First-principles data

Calculations on MgAs2O6 (P-31m) with DFT-PBEsol (remark: doubtful) yield a hole conductivity effective mass (directional harmonic mean) of 3.374 m_0. Calculations on Ba2Ga (I4/mmm) with DFT (LDA) yield a lowest optical phonon frequency at Γ (imaginary shown as negative) of 70.39 1/cm. With vdW-DF-cx, we obtain for CuAl5 (Pmmm) (on the lattice of AgAl5) a mean density of states in a window of roughly ±0.2 eV centred on E_F of 0.354 states/eV per atom. Calculations on Cu3InC (Pm-3m) with DFT-HSE06 yield a lowest optical phonon frequency at Γ (imaginary shown as negative) of 75.37 1/cm.